DFT results

Formula, Space group, Case, Theory, Calculated band gap E_g [eV]
Cd5HgS6, P3m1, -, PBEsol, 0.6
Mg2Hg3S4Se, R3m, -, PBE0, 1.9
CaMg2Sb2, P-3m1, -, GW (G0W0@PBE), 1.5
SnGe3Se2Te2, C2/m, -, r2SCAN, 0.2
TiTa2NbCo8, P3m1, -, vdW-DF-C09, 0.0
Sc2InY2N5, Immm, at a pressure of 6 GPa, PBE, 0.5
BiSbSeTe2, R3m, -, PBE0@PBE, 0.2
TaNb2MoCo8, R3m, -, PBE, 0.0